Computed values

| Compound | Space group | Method | Shear modulus [GPa] | Young's modulus [GPa] | experiment |
|---|---|---|---|---|---|
| Sc7Cu2Te2 | Imm2 | DFT-r2SCAN | 40 | 101 | - |
| Sr2AgIn3 | Cm, No. 8 | DFT-r2SCAN | 24 | 61 | - |
| Cu2SiTe3 | Imm2, No. 44 | DFT-r2SCAN | 28 | 72 | - |
| Mn4PdS8 | C2/m, No. 12 | DFT-r2SCAN | 26 | 68 | - |
| Mg2HgCdS4 | I-42m, No. 121 | DFT-r2SCAN | 18 | 49 | - |
| TaAl2 | I4_1/amd, No. 141 | DFT-r2SCAN | 90 | 225 | - |
| ordered InAs0.25P0.75 | I-42m, No. 121 | DFT-r2SCAN | 33 | 85 | - |
| Ca2PF | Pmmn | DFT-r2SCAN | 35 | 87 | - |
| Y2PdGe | Amm2, No. 38 | DFT-r2SCAN | 40 | 103 | - |
| Li2PbSiS4 | I-42m, No. 121 | DFT-r2SCAN | 22 | 56 | - |
| Cs2SiS3 | C2/m, No. 12 | DFT-r2SCAN | 7 | 19 | - |
| L12 ZrAl3 | - | DFT-r2SCAN | 73 | 180 | ZrAl3 (phase not stated): Young's modulus = 196 GPa (phase of the measured sample not explicitly stated) |
| gamma2-Mn5Al8 | R3m | DFT-r2SCAN | 62 | 150 | - |
| ReTeSe | F-43m, No. 216 | r²SCAN+rVV10 | 52 | 130 | - |
| BaSr3Sn4O12 | Pm, No. 6 | DFT-r2SCAN | 81 | 208 | - |
| Sc5SbTe5 | Cm, No. 8 | DFT-r2SCAN | 36 | 88 | - |